Computed values

SnCuPd2 (P4/mmm, no. 123) was studied in rev-vdW-DF2 (remark: without LO-TO splitting), where its top optical phonon equals 199 cm⁻¹.